| Formula | Case | Functional | Silicon–boron distance for the 4 closest boron neighbors [Å] | Si–B bond-stretching stiffness for each of the 4 B atoms closest to Si [eV/Å²] |
|---|---|---|---|---|
| cubic BN | silicon-for-nitrogen substitution (Si$_\text{N}$), defect charge of -1 | PBEsol | 1.79 | 26.6 |